Relaxed structures from a DFT study of C substituting for Si at the coincidence interface of tetragonal MoSi2(110) with two sheets of graphene

They can include metastable forms and reference structures, such as a clean host or a free molecule. Learned potentials proposed many of the starting structures, and made any amorphous part.

A periodic cell (C53Mo24Si47), relaxed in r2SCAN+rVV10 with the first 38 atoms held:
124
Lattice="9.0194 0 0 4.4882 7.8234 0 0.1431 -0.2157 21.3268" pbc="T T T"
C 0.229 -0.022 15.705
C 7.858 0.377 15.692
C 2.656 0.578 15.69
C 1.267 0.98 15.689
C 5.082 1.182 15.696
C 3.694 1.58 15.695
C 7.508 1.781 15.691
C 6.119 2.185 15.692
C 9.935 2.381 15.688
C 8.547 2.784 15.687
C 3.344 2.985 15.715
C 10.973 3.387 15.701
C 5.771 3.59 15.687
C 4.384 3.991 15.701
C 8.198 4.189 15.678
C 6.811 4.592 15.677
C 10.623 4.79 15.678
C 9.237 5.19 15.684
C 4.03 5.392 15.701
C 11.661 5.792 15.689
C 6.461 5.994 15.694
C 5.07 6.396 15.718
C 8.884 6.595 15.711
C 7.495 6.999 15.694
C 11.312 7.197 15.695
C 9.923 7.601 15.713
Si 2.821 0.325 19.046
Si 11.767 5.507 19.044
Si 7.336 0.313 19.058
Si 5.017 1.593 19.059
Si 9.534 1.587 19.059
Mo 2.789 2.919 19.106
Mo 7.305 2.905 19.115
Si 5.071 4.234 19.056
Si 9.578 4.234 19.067
Si 7.263 5.503 19.064
Mo 5.035 6.819 19.105
Mo 9.533 6.828 19.109
Si 2.663 0.521 2.232
Si 7.172 0.519 2.228
Si 4.901 1.818 2.233
Si 9.412 1.816 2.231
Mo 2.651 3.125 2.234
Mo 7.159 3.124 2.229
Si 4.907 4.432 2.238
Si 9.418 4.432 2.233
Si 7.143 5.727 2.236
Si 11.657 5.728 2.233
Mo 4.894 7.035 2.228
Mo 9.402 7.035 2.23
Mo 3.784 1.168 4.493
Mo 8.289 1.163 4.474
Si 1.531 2.473 4.495
Si 6.039 2.475 4.493
Si 3.776 3.773 4.508
Si 8.279 3.772 4.486
Mo 6.027 5.076 4.497
Mo 10.54 5.077 4.493
Si 3.778 6.383 4.492
Si 8.284 6.385 4.491
Si 6.016 7.68 4.486
Si 10.524 7.682 4.485
Si 9.389 1.797 6.729
Mo 7.177 3.117 6.716
Mo 4.903 7.045 6.716
Mo 9.407 7.033 6.735
Si 2.666 0.512 6.763
Si 7.167 0.511 6.75
Si 4.908 1.832 6.779
Mo 2.645 3.114 6.751
Si 4.933 4.439 6.838
Si 9.418 4.429 6.759
Si 7.152 5.725 6.778
Si 11.678 5.719 6.773
Mo 8.23 1.125 8.91
Mo 3.725 1.3 8.91
Mo 10.636 4.959 8.9
Si 10.328 2.336 8.978
Si 6.056 2.524 9.016
C 2.91 3.268 8.978
Si 8.246 3.747 8.992
Mo 6.11 5.115 8.963
Si 3.839 6.369 9.004
Si 8.329 6.405 9.007
Si 10.459 7.646 8.998
Si 5.98 7.651 9.008
C 3.87 0.34 12.34
C 7.683 0.541 12.34
C 1.091 1.143 12.349
C 8.721 1.547 12.339
C 3.517 1.747 12.321
C 2.127 2.147 12.337
C 4.556 2.75 12.332
C 10.795 3.55 12.343
C 4.203 4.151 12.327
C 2.816 4.552 12.335
C 6.633 4.755 12.327
C 5.24 5.156 12.319
C 11.486 5.957 12.349
C 5.259 -0.06 12.36
C 6.295 0.944 12.354
C 5.945 2.348 12.351
C 8.368 2.951 12.358
C 6.982 3.35 12.355
C 9.406 3.954 12.356
C 9.059 5.358 12.362
C 7.671 5.76 12.35
C 10.098 6.36 12.363
C 4.891 6.561 12.352
C 12.525 6.96 12.352
C 7.319 7.162 12.356
C 5.93 7.563 12.355
Mo 3.922 0.956 21.314
Mo 8.434 0.952 21.314
Si 1.682 2.268 21.277
Si 6.191 2.266 21.278
Si 3.901 3.554 21.277
Si 8.411 3.552 21.28
Mo 6.167 4.865 21.316
Mo 10.678 4.866 21.315
Si 3.925 6.178 21.274
Si 8.433 6.18 21.279
Si 6.146 7.464 21.275
Si 10.653 7.464 21.276

A periodic cell (C53Mo24Si47), relaxed in r2SCAN+rVV10 with the first 38 atoms held:
124
Lattice="9.0194 0 0 4.4882 7.8234 0 0.1431 -0.2157 21.3268" pbc="T T T"
C 0.229 -0.022 15.705
C 7.858 0.377 15.692
C 2.656 0.578 15.69
C 1.267 0.98 15.689
C 5.082 1.182 15.696
C 3.694 1.58 15.695
C 7.508 1.781 15.691
C 6.119 2.185 15.692
C 9.935 2.381 15.688
C 8.547 2.784 15.687
C 3.344 2.985 15.715
C 10.973 3.387 15.701
C 5.771 3.59 15.687
C 4.384 3.991 15.701
C 8.198 4.189 15.678
C 6.811 4.592 15.677
C 10.623 4.79 15.678
C 9.237 5.19 15.684
C 4.03 5.392 15.701
C 11.661 5.792 15.689
C 6.461 5.994 15.694
C 5.07 6.396 15.718
C 8.884 6.595 15.711
C 7.495 6.999 15.694
C 11.312 7.197 15.695
C 9.923 7.601 15.713
Si 2.821 0.325 19.046
Si 11.767 5.507 19.044
Si 7.336 0.313 19.058
Si 5.017 1.593 19.059
Si 9.534 1.587 19.059
Mo 2.789 2.919 19.106
Mo 7.305 2.905 19.115
Si 5.071 4.234 19.056
Si 9.578 4.234 19.067
Si 7.263 5.503 19.064
Mo 5.035 6.819 19.105
Mo 9.533 6.828 19.109
Si 2.655 0.523 2.245
Si 7.171 0.523 2.226
Si 4.896 1.821 2.227
Si 9.409 1.818 2.232
Mo 2.65 3.121 2.232
Mo 7.156 3.129 2.221
Si 4.903 4.438 2.227
Si 9.412 4.436 2.228
Si 7.14 5.736 2.233
Si 11.652 5.733 2.23
Mo 4.893 7.042 2.236
Mo 9.395 7.048 2.231
Mo 8.28 1.175 4.471
Si 1.516 2.478 4.487
Si 6.05 2.489 4.458
Si 3.76 3.786 4.475
Si 8.28 3.78 4.487
Mo 6.02 5.077 4.472
Mo 10.53 5.083 4.473
Si 3.769 6.392 4.482
Si 8.273 6.384 4.487
Si 10.524 7.68 4.475
Mo 3.771 1.168 4.553
Si 6.008 7.689 4.563
C 3.317 0.903 6.732
Si 5.026 1.897 6.7
Mo 2.642 3.117 6.699
Mo 7.178 3.142 6.725
Mo 4.82 7.003 6.729
Mo 9.388 7.043 6.699
Si 7.18 0.516 6.761
Si 9.433 1.765 6.764
Si 9.426 4.444 6.761
Si 4.898 4.453 6.76
Si 11.652 5.734 6.76
Si 7.103 5.785 6.764
Mo 3.74 1.144 8.695
Mo 8.261 1.182 8.929
Mo 6 5.064 8.927
Mo 10.533 5.082 8.922
Si 5.952 7.661 8.931
Si 6.028 2.478 8.999
Si 10.553 2.491 8.957
Si 3.733 3.731 8.971
Si 8.247 3.77 8.993
Si 8.289 6.387 8.954
Si 12.79 6.401 9.002
Si 10.468 7.681 8.97
C 8.909 1.283 12.349
C 10.634 4.694 12.346
C 5.43 4.893 12.348
C 0.24 -0.122 12.367
C 4.053 0.08 12.375
C 2.665 0.482 12.369
C 6.48 0.679 12.374
C 5.092 1.082 12.379
C 7.518 1.685 12.361
C 2.317 1.888 12.37
C 9.948 2.288 12.359
C 4.743 2.486 12.38
C 3.356 2.889 12.377
C 7.169 3.089 12.38
C 5.783 3.488 12.373
C 9.595 3.69 12.359
C 8.207 4.091 12.372
C 3.006 4.292 12.364
C 4.04 5.296 12.366
C 7.857 5.496 12.369
C 6.469 5.899 12.351
C 10.282 6.099 12.36
C 8.892 6.499 12.374
C 12.709 6.699 12.373
C 11.32 7.101 12.376
C 6.115 7.303 12.365
Mo 3.919 0.958 21.315
Mo 8.432 0.954 21.313
Si 1.679 2.269 21.275
Si 6.188 2.268 21.276
Si 3.899 3.556 21.273
Si 8.409 3.555 21.276
Mo 6.165 4.868 21.314
Mo 10.676 4.869 21.317
Si 3.924 6.182 21.277
Si 8.43 6.183 21.277
Si 6.144 7.467 21.277
Si 10.651 7.467 21.274

A periodic cell (C53Mo24Si47), relaxed in r2SCAN+rVV10 with the first 38 atoms held:
124
Lattice="9.0194 0 0 4.4882 7.8234 0 0.1431 -0.2157 21.3268" pbc="T T T"
C 0.229 -0.022 15.705
C 7.858 0.377 15.692
C 2.656 0.578 15.69
C 1.267 0.98 15.689
C 5.082 1.182 15.696
C 3.694 1.58 15.695
C 7.508 1.781 15.691
C 6.119 2.185 15.692
C 9.935 2.381 15.688
C 8.547 2.784 15.687
C 3.344 2.985 15.715
C 10.973 3.387 15.701
C 5.771 3.59 15.687
C 4.384 3.991 15.701
C 8.198 4.189 15.678
C 6.811 4.592 15.677
C 10.623 4.79 15.678
C 9.237 5.19 15.684
C 4.03 5.392 15.701
C 11.661 5.792 15.689
C 6.461 5.994 15.694
C 5.07 6.396 15.718
C 8.884 6.595 15.711
C 7.495 6.999 15.694
C 11.312 7.197 15.695
C 9.923 7.601 15.713
Si 2.821 0.325 19.046
Si 11.767 5.507 19.044
Si 7.336 0.313 19.058
Si 5.017 1.593 19.059
Si 9.534 1.587 19.059
Mo 2.789 2.919 19.106
Mo 7.305 2.905 19.115
Si 5.071 4.234 19.056
Si 9.578 4.234 19.067
Si 7.263 5.503 19.064
Mo 5.035 6.819 19.105
Mo 9.533 6.828 19.109
Si 2.654 0.528 2.232
Si 7.167 0.528 2.234
Si 4.893 1.824 2.232
Si 9.403 1.824 2.237
Mo 2.64 3.131 2.234
Mo 7.152 3.131 2.228
Si 4.899 4.439 2.231
Si 9.409 4.438 2.234
Si 7.139 5.736 2.228
Si 11.648 5.735 2.232
Mo 4.886 7.044 2.228
Mo 9.396 7.044 2.229
Mo 3.772 1.179 4.492
Mo 8.285 1.179 4.496
Si 1.516 2.482 4.508
Si 6.032 2.484 4.485
Si 3.761 3.783 4.495
Si 8.272 3.78 4.493
Mo 6.022 5.092 4.474
Mo 10.527 5.087 4.493
Si 3.764 6.399 4.485
Si 8.276 6.397 4.484
Si 6.003 7.696 4.491
Si 10.515 7.694 4.49
Mo 7.134 3.139 6.715
Si 4.921 4.459 6.729
Si 7.144 5.745 6.75
Mo 4.877 7.034 6.715
Mo 9.392 7.046 6.734
Si 2.633 0.536 6.772
Si 7.159 0.531 6.776
Si 4.893 1.826 6.758
Si 9.378 1.817 6.836
Mo 2.647 3.141 6.751
Si 9.403 4.424 6.778
Si 11.645 5.743 6.763
Mo 3.676 1.293 8.901
Mo 10.587 4.955 8.91
Mo 6.079 5.131 8.909
Mo 8.203 1.144 8.96
Si 6.066 2.509 8.991
C 2.381 2.987 8.977
Si 8.253 3.734 9.014
Si 3.983 3.917 8.979
Si 8.341 6.431 8.998
Si 12.818 6.429 9.005
Si 5.94 7.71 9.003
Si 10.472 7.676 9.005
C 2.83 0.411 12.346
C 9.076 1.212 12.319
C 7.684 1.613 12.331
C 2.481 1.816 12.334
C 10.113 2.217 12.325
C 3.521 2.818 12.344
C 9.76 3.617 12.328
C 8.371 4.019 12.35
C 3.17 4.22 12.337
C 10.799 4.621 12.319
C 5.595 4.821 12.339
C 4.206 5.225 12.35
C 6.633 5.827 12.34
C 10.447 6.028 12.343
C 4.219 0.008 12.361
C 6.646 0.607 12.354
C 5.258 1.01 12.364
C 4.91 2.414 12.359
C 7.335 3.018 12.357
C 5.948 3.417 12.358
C 8.022 5.424 12.354
C 9.057 6.427 12.361
C 12.875 6.627 12.356
C 11.485 7.029 12.359
C 6.28 7.231 12.351
C 4.894 7.63 12.351
Mo 3.918 0.96 21.313
Mo 8.43 0.956 21.314
Si 1.677 2.271 21.278
Si 6.187 2.27 21.278
Si 3.897 3.558 21.277
Si 8.407 3.556 21.28
Mo 6.163 4.869 21.315
Mo 10.674 4.87 21.314
Si 3.921 6.182 21.274
Si 8.43 6.184 21.277
Si 6.141 7.468 21.274
Si 10.65 7.469 21.276

A slab (C53Mo24Si47), relaxed in r2SCAN+rVV10 with the first 38 atoms held:
124
Lattice="9.0194 0 0 4.4882 7.8234 0 0 0 30.99" pbc="T T F"
C 7.858 0.377 9.85
C 2.656 0.578 9.848
C 1.267 0.98 9.848
C 7.508 1.781 9.849
C 9.935 2.381 9.847
C 8.547 2.784 9.845
C 5.771 3.59 9.845
C 8.198 4.189 9.836
C 6.811 4.592 9.836
C 10.623 4.79 9.837
C 9.237 5.19 9.842
C 11.661 5.792 9.847
C 5.082 1.182 9.855
C 3.694 1.58 9.854
C 6.119 2.185 9.851
C 3.344 2.985 9.873
C 1.954 3.387 9.86
C 4.384 3.991 9.859
C 4.03 5.392 9.86
C 6.461 5.994 9.852
C 5.07 6.396 9.876
C 8.884 6.595 9.87
C 7.495 6.999 9.852
C 11.312 7.197 9.853
C 9.923 7.601 9.871
C 4.717 7.801 9.863
Si 2.821 0.325 13.205
Si 7.336 0.313 13.216
Si 5.017 1.593 13.217
Si 9.534 1.587 13.218
Si 5.071 4.234 13.215
Si 9.578 4.234 13.225
Si 7.263 5.503 13.223
Si 11.767 5.507 13.202
Mo 2.789 2.919 13.265
Mo 7.305 2.905 13.273
Mo 5.035 6.819 13.263
Mo 9.533 6.828 13.267
C 3.971 0.155 6.489
C 2.582 0.557 6.488
C 6.397 0.757 6.488
C 5.009 1.159 6.489
C 8.824 1.359 6.488
C 7.436 1.76 6.488
C 2.231 1.961 6.489
C 9.862 2.362 6.488
C 4.658 2.562 6.489
C 3.27 2.964 6.489
C 7.084 3.164 6.488
C 5.696 3.566 6.488
C 9.511 3.766 6.487
C 8.123 4.168 6.487
C 2.918 4.368 6.489
C 10.549 4.769 6.488
C 5.345 4.97 6.488
C 3.957 5.371 6.489
C 7.772 5.571 6.488
C 6.383 5.973 6.488
C 10.198 6.173 6.489
C 8.81 6.575 6.489
C 12.625 6.775 6.489
C 11.237 7.177 6.489
C 6.032 7.377 6.489
C 4.644 7.778 6.489
Si 1.679 2.269 15.435
Si 6.19 2.267 15.436
Si 3.9 3.555 15.434
Si 8.41 3.554 15.438
Si 3.923 6.18 15.432
Si 8.433 6.182 15.437
Si 6.144 7.466 15.433
Si 10.653 7.466 15.436
Mo 3.921 0.958 15.471
Mo 8.433 0.953 15.472
Mo 6.167 4.867 15.473
Mo 10.677 4.868 15.472
Si 2.804 0.308 17.717
Si 7.314 0.307 17.722
Si 5.044 1.604 17.717
Si 9.551 1.603 17.719
Mo 2.789 2.911 17.714
Mo 7.301 2.91 17.712
Si 5.046 4.218 17.714
Si 9.558 4.219 17.718
Si 7.287 5.516 17.716
Si 11.797 5.517 17.718
Mo 5.035 6.823 17.712
Mo 9.545 6.824 17.716
Mo 3.924 0.956 19.973
Mo 8.432 0.954 19.977
Si 1.671 2.262 19.978
Si 6.182 2.261 19.978
Si 3.909 3.559 19.973
Si 8.421 3.557 19.972
Mo 6.164 4.864 19.957
Mo 10.679 4.867 19.973
Si 3.915 6.176 19.978
Si 8.423 6.173 19.98
Si 6.153 7.473 19.971
Si 10.669 7.474 19.991
Si 2.804 0.308 22.243
Mo 2.793 2.911 22.225
Mo 7.305 2.923 22.199
Si 5.04 4.213 22.234
Si 9.559 4.217 22.243
Si 7.263 5.5 22.221
Mo 5.049 6.819 22.199
Mo 9.539 6.819 22.222
Si 7.339 0.32 22.299
Si 5.061 1.597 22.259
Si 9.556 1.605 22.262
Si 11.801 5.534 22.259
Mo 4.019 0.828 24.379
Mo 8.502 0.994 24.421
Mo 6.105 4.83 24.383
Mo 10.616 5.012 24.38
C 9.798 6.967 24.45
Si 1.712 2.284 24.518
Si 6.239 2.257 24.517
Si 3.844 3.52 24.513
Si 8.384 3.533 24.494
Si 8.192 6.039 24.5
Si 3.941 6.226 24.517
Si 6.114 7.452 24.494

A slab (C53Mo24Si47), relaxed in r2SCAN+rVV10 with the first 38 atoms held:
124
Lattice="9.0194 0 0 4.4882 7.8234 0 0 0 30.99" pbc="T T F"
C 7.858 0.377 9.85
C 2.656 0.578 9.848
C 1.267 0.98 9.848
C 7.508 1.781 9.849
C 9.935 2.381 9.847
C 8.547 2.784 9.845
C 5.771 3.59 9.845
C 8.198 4.189 9.836
C 6.811 4.592 9.836
C 10.623 4.79 9.837
C 9.237 5.19 9.842
C 11.661 5.792 9.847
C 5.082 1.182 9.855
C 3.694 1.58 9.854
C 6.119 2.185 9.851
C 3.344 2.985 9.873
C 1.954 3.387 9.86
C 4.384 3.991 9.859
C 4.03 5.392 9.86
C 6.461 5.994 9.852
C 5.07 6.396 9.876
C 8.884 6.595 9.87
C 7.495 6.999 9.852
C 11.312 7.197 9.853
C 9.923 7.601 9.871
C 4.717 7.801 9.863
Si 2.821 0.325 13.205
Si 7.336 0.313 13.216
Si 5.017 1.593 13.217
Si 9.534 1.587 13.218
Si 5.071 4.234 13.215
Si 9.578 4.234 13.225
Si 7.263 5.503 13.223
Si 11.767 5.507 13.202
Mo 2.789 2.919 13.265
Mo 7.305 2.905 13.273
Mo 5.035 6.819 13.263
Mo 9.533 6.828 13.267
C 4.097 0.149 6.487
C 2.708 0.55 6.487
C 6.523 0.751 6.487
C 5.135 1.152 6.487
C 8.95 1.352 6.487
C 7.562 1.754 6.487
C 2.357 1.954 6.487
C 9.988 2.356 6.487
C 4.784 2.556 6.487
C 3.395 2.958 6.488
C 7.21 3.158 6.486
C 5.822 3.559 6.487
C 9.637 3.76 6.486
C 8.249 4.161 6.486
C 3.044 4.361 6.487
C 10.675 4.763 6.487
C 5.471 4.963 6.487
C 4.083 5.365 6.488
C 7.898 5.565 6.486
C 6.509 5.966 6.487
C 10.324 6.167 6.487
C 8.936 6.568 6.487
C 12.751 6.769 6.488
C 11.363 7.17 6.488
C 6.158 7.37 6.487
C 4.77 7.772 6.488
Si 1.678 2.269 15.438
Si 6.189 2.267 15.439
Si 3.899 3.555 15.437
Si 8.409 3.554 15.44
Si 3.92 6.179 15.434
Si 8.43 6.181 15.439
Si 6.142 7.466 15.434
Si 10.652 7.466 15.434
Mo 3.92 0.957 15.468
Mo 8.432 0.954 15.47
Mo 6.164 4.867 15.472
Mo 10.675 4.868 15.469
Si 2.803 0.308 17.717
Si 7.31 0.307 17.719
Si 5.041 1.604 17.717
Si 9.549 1.604 17.72
Mo 2.788 2.91 17.709
Mo 7.296 2.911 17.712
Si 5.045 4.217 17.721
Si 9.555 4.217 17.724
Si 7.282 5.513 17.718
Si 11.791 5.512 17.72
Mo 5.03 6.821 17.708
Mo 9.543 6.823 17.706
Mo 3.914 0.959 19.959
Mo 8.429 0.964 19.963
Si 1.672 2.263 19.981
Si 6.177 2.265 19.985
Si 3.909 3.554 19.99
Si 8.419 3.562 19.995
Mo 10.681 4.849 19.966
Mo 6.169 4.868 19.972
Si 3.908 6.173 19.966
Si 8.429 6.171 19.959
Si 6.147 7.47 19.965
Si 10.659 7.465 19.991
Si 2.812 0.274 22.216
Si 7.3 0.31 22.238
Mo 2.804 2.891 22.238
Mo 7.282 2.927 22.233
Mo 5.012 6.826 22.186
Mo 9.578 6.828 22.15
Si 5.028 1.572 22.272
Si 9.533 1.614 22.25
Si 5.064 4.239 22.261
Si 9.553 4.252 22.314
Si 7.308 5.541 22.253
Si 11.786 5.506 22.261
Mo 3.815 0.746 24.425
Mo 8.334 0.986 24.385
Mo 10.763 4.782 24.442
Mo 6.305 5.07 24.439
Si 10.621 7.412 24.439
Si 1.657 2.269 24.51
Si 6.143 2.299 24.486
Si 3.913 3.515 24.488
Si 8.434 3.538 24.545
Si 3.91 6.173 24.488
Si 5.929 7.614 24.455
C 7.508 6.674 24.827

A slab (C53Mo24Si47), relaxed in r2SCAN+rVV10 with the first 38 atoms held:
124
Lattice="9.0194 0 0 4.4882 7.8234 0 0 0 30.99" pbc="T T F"
C 7.858 0.377 9.85
C 2.656 0.578 9.848
C 1.267 0.98 9.848
C 7.508 1.781 9.849
C 9.935 2.381 9.847
C 8.547 2.784 9.845
C 5.771 3.59 9.845
C 8.198 4.189 9.836
C 6.811 4.592 9.836
C 10.623 4.79 9.837
C 9.237 5.19 9.842
C 11.661 5.792 9.847
C 5.082 1.182 9.855
C 3.694 1.58 9.854
C 6.119 2.185 9.851
C 3.344 2.985 9.873
C 1.954 3.387 9.86
C 4.384 3.991 9.859
C 4.03 5.392 9.86
C 6.461 5.994 9.852
C 5.07 6.396 9.876
C 8.884 6.595 9.87
C 7.495 6.999 9.852
C 11.312 7.197 9.853
C 9.923 7.601 9.871
C 4.717 7.801 9.863
Si 2.821 0.325 13.205
Si 7.336 0.313 13.216
Si 5.017 1.593 13.217
Si 9.534 1.587 13.218
Si 5.071 4.234 13.215
Si 9.578 4.234 13.225
Si 7.263 5.503 13.223
Si 11.767 5.507 13.202
Mo 2.789 2.919 13.265
Mo 7.305 2.905 13.273
Mo 5.035 6.819 13.263
Mo 9.533 6.828 13.267
C 4.07 0.148 6.481
C 2.682 0.549 6.481
C 6.497 0.75 6.481
C 5.108 1.151 6.481
C 8.923 1.351 6.481
C 7.535 1.753 6.481
C 2.33 1.953 6.481
C 9.961 2.355 6.481
C 4.757 2.555 6.481
C 3.369 2.957 6.482
C 7.184 3.157 6.48
C 5.795 3.558 6.481
C 9.61 3.759 6.48
C 8.222 4.16 6.48
C 3.018 4.36 6.481
C 10.649 4.762 6.481
C 5.444 4.962 6.481
C 4.056 5.364 6.482
C 7.871 5.564 6.48
C 6.483 5.965 6.481
C 10.297 6.166 6.481
C 8.909 6.567 6.481
C 12.724 6.768 6.482
C 11.336 7.169 6.482
C 6.131 7.369 6.481
C 4.743 7.771 6.482
Si 1.679 2.268 15.435
Si 6.188 2.267 15.435
Si 3.899 3.555 15.433
Si 8.409 3.554 15.435
Si 3.924 6.181 15.436
Si 8.43 6.183 15.437
Si 6.143 7.466 15.436
Si 10.651 7.466 15.433
Mo 3.919 0.957 15.473
Mo 8.432 0.953 15.472
Mo 6.165 4.867 15.473
Mo 10.676 4.868 15.474
Si 2.798 0.306 17.731
Si 7.314 0.306 17.712
Si 5.04 1.604 17.714
Si 9.553 1.601 17.719
Mo 2.792 2.905 17.716
Mo 7.299 2.912 17.707
Si 5.046 4.221 17.713
Si 9.555 4.219 17.714
Si 7.283 5.519 17.72
Si 11.795 5.516 17.716
Mo 5.036 6.825 17.721
Mo 9.538 6.831 17.716
Si 6.193 2.272 19.946
Mo 3.914 0.952 20.031
Mo 8.424 0.957 19.956
Si 1.66 2.26 19.975
Si 3.902 3.569 19.963
Si 8.422 3.562 19.974
Mo 6.163 4.861 19.957
Mo 10.672 4.866 19.959
Si 3.914 6.175 19.973
Si 8.416 6.169 19.975
Si 6.152 7.471 20.049
Si 10.667 7.463 19.963
Si 7.322 0.295 22.248
C 3.452 0.684 22.21
Si 5.165 1.676 22.184
Mo 2.786 2.897 22.185
Mo 7.318 2.923 22.209
Si 5.04 4.234 22.248
Si 9.57 4.228 22.245
Si 11.796 5.517 22.244
Mo 4.971 6.787 22.22
Mo 9.528 6.829 22.185
Si 9.567 1.554 22.251
Si 7.25 5.555 22.251
Mo 3.862 0.922 24.17
Mo 8.396 0.955 24.402
Mo 6.148 4.838 24.402
Mo 10.673 4.866 24.39
Si 1.667 2.274 24.459
Si 6.159 2.252 24.505
Si 3.869 3.507 24.478
Si 8.394 3.546 24.485
Si 3.91 6.173 24.494
Si 8.431 6.168 24.459
Si 6.074 7.427 24.476
Si 10.597 7.465 24.478

A slab (C52Mo24Si48), relaxed in r2SCAN+rVV10 with the first 38 atoms held:
124
Lattice="9.0194 0 0 4.4882 7.8234 0 0 0 30.99" pbc="T T F"
C 7.858 0.377 9.85
C 2.656 0.578 9.848
C 1.267 0.98 9.848
C 7.508 1.781 9.849
C 9.935 2.381 9.847
C 8.547 2.784 9.845
C 5.771 3.59 9.845
C 8.198 4.189 9.836
C 6.811 4.592 9.836
C 10.623 4.79 9.837
C 9.237 5.19 9.842
C 11.661 5.792 9.847
C 5.082 1.182 9.855
C 3.694 1.58 9.854
C 6.119 2.185 9.851
C 3.344 2.985 9.873
C 1.954 3.387 9.86
C 4.384 3.991 9.859
C 4.03 5.392 9.86
C 6.461 5.994 9.852
C 5.07 6.396 9.876
C 8.884 6.595 9.87
C 7.495 6.999 9.852
C 11.312 7.197 9.853
C 9.923 7.601 9.871
C 4.717 7.801 9.863
Si 2.821 0.325 13.205
Si 7.336 0.313 13.216
Si 5.017 1.593 13.217
Si 9.534 1.587 13.218
Si 5.071 4.234 13.215
Si 9.578 4.234 13.225
Si 7.263 5.503 13.223
Si 11.767 5.507 13.202
Mo 2.789 2.919 13.265
Mo 7.305 2.905 13.273
Mo 5.035 6.819 13.263
Mo 9.533 6.828 13.267
C 3.977 0.189 6.485
C 2.589 0.591 6.485
C 6.404 0.791 6.485
C 5.016 1.193 6.485
C 8.83 1.393 6.484
C 7.442 1.794 6.485
C 2.238 1.994 6.485
C 9.869 2.396 6.484
C 4.665 2.596 6.485
C 3.276 2.998 6.486
C 7.091 3.198 6.484
C 5.703 3.6 6.485
C 9.518 3.8 6.484
C 8.129 4.202 6.484
C 2.925 4.402 6.485
C 10.556 4.803 6.485
C 5.352 5.003 6.485
C 3.963 5.405 6.486
C 7.778 5.605 6.484
C 6.39 6.007 6.485
C 10.205 6.207 6.485
C 8.816 6.609 6.485
C 12.632 6.809 6.486
C 11.243 7.21 6.486
C 6.039 7.411 6.485
C 4.651 7.812 6.486
Si 1.679 2.27 15.435
Si 6.189 2.268 15.436
Si 3.899 3.556 15.434
Si 8.409 3.554 15.438
Si 3.923 6.18 15.432
Si 8.431 6.182 15.436
Si 6.143 7.466 15.433
Si 10.652 7.466 15.434
Mo 3.92 0.958 15.47
Mo 8.432 0.954 15.472
Mo 6.166 4.867 15.473
Mo 10.676 4.868 15.472
Si 2.802 0.308 17.716
Si 7.312 0.308 17.716
Si 5.04 1.605 17.717
Si 9.55 1.604 17.717
Mo 2.789 2.912 17.713
Mo 7.299 2.912 17.713
Si 5.046 4.22 17.717
Si 9.556 4.22 17.717
Si 7.285 5.516 17.718
Si 11.795 5.516 17.717
Mo 5.033 6.823 17.713
Mo 9.542 6.824 17.713
Mo 3.921 0.956 19.97
Mo 8.431 0.956 19.97
Si 1.67 2.264 19.976
Si 6.18 2.264 19.975
Si 3.907 3.56 19.976
Si 8.417 3.56 19.976
Mo 6.166 4.867 19.97
Mo 10.675 4.868 19.97
Si 3.914 6.176 19.975
Si 8.424 6.176 19.976
Si 6.151 7.471 19.975
Si 10.661 7.471 19.976
Mo 2.788 2.912 22.214
Mo 7.298 2.912 22.214
Mo 5.032 6.823 22.214
Mo 9.542 6.824 22.215
Si 2.811 0.314 22.255
Si 7.321 0.313 22.256
Si 5.03 1.598 22.255
Si 9.54 1.598 22.255
Si 5.056 4.225 22.254
Si 9.566 4.225 22.255
Si 7.275 5.51 22.256
Si 11.784 5.51 22.255
Mo 3.921 0.957 24.409
Mo 8.431 0.956 24.409
Mo 6.164 4.867 24.409
Mo 10.675 4.867 24.409
Si 1.69 2.276 24.487
Si 6.199 2.275 24.488
Si 3.887 3.548 24.486
Si 8.396 3.548 24.489
Si 3.934 6.187 24.488
Si 8.445 6.188 24.491
Si 6.131 7.459 24.488
Si 10.639 7.459 24.491
